First-principles data

TeO3 (P6322) | PET-OMAD-S (machine-learned potential) | energy relative to the R-3c phase: 57.12 meV per atom
Lu2Se3 (P-3m1) | WC (remark: doubtful: it includes the strain energy of another functional's geometry) | energy relative to the R-3c phase: 35.96 meV per atom